r2SCAN meta-GGA gives TaNb2V3N6 [Amm2] an average distance between V and its 6 nearest neighbours of 2.121 Å.
DFT (PBEsol) gives Ta3V3AsP5 [Cm] an average distance between V and its 6 nearest neighbours of 2.424 Å.